Calculated properties

IrAg₂Zn₈ in Immm by r²SCAN => interband ε2 at 3 eV 16, interband ε2 at 5 eV 6.1
Ba₃Ir₂O₇ in I4/mmm by r²SCAN => largest sphere-integrated spin magnetic moment 0.36 μB